{"compound": "hexagonal La2O3", "method": "PBEsol", "remark": "doubtful", "harmonic average of the effective mass of holes over crystal directions [mₑ]": 1.637}
{"compound": "SiGeO4", "space_group": "P1", "system": "at 4 GPa", "method": "PBEsol", "harmonic average of the effective mass of holes over crystal directions [mₑ]": 2.302}